hydroxylated β-Ga2O3(010), with 5.8 terminal OH and 5.8 bridging OH per nm², reaction O-H* + Ga(NEt2)3 → O-Ga(NEt2)2* + HNEt2 (first ligand exchange), 1.37 nm² cell
functional: r2SCAN+rVV10
QTAIM (Bader) charge of the reacting H atom at the transition state: 0.56 e
QTAIM (Bader) charge of the reacting Ga atom at the transition state: 1.76 e
QTAIM (Bader) charge of the reacting N atom at the transition state: -1.19 e